First-principles data

Compound & Symmetry & Case & Functional & Result \\
\hline
RuTa$_{5}$ & Cmmm & (0 1 0) facet, 13.7 Å thick layer & vdW-DF2 & density of states within about 0.2 eV of the Fermi energy 0.904 states/eV per atom \\
Pd$_{4}$Ti & I4/m & (0 0 1) facet, 3.8 Å thick layer & LDA & density of states within about 0.2 eV of the Fermi energy 0.873 states/eV per atom \\
Ni$_{6}$Fe$_{5}$Cr & C2/m & (1 0 0) facet, 6.1 Å thick layer & r2SCAN & density of states within about 0.2 eV of the Fermi energy 0.923 states/eV per atom; DOS spin polarization near E$_{F}$ -44.17 %; maximum local spin moment 3.067 μ_B \\
TaSi & P2$_{1}$3 & (0 0 1) facet, 5.0 Å thick layer & PBEsol & density of states within about 0.2 eV of the Fermi energy 0.645 states/eV per atom \\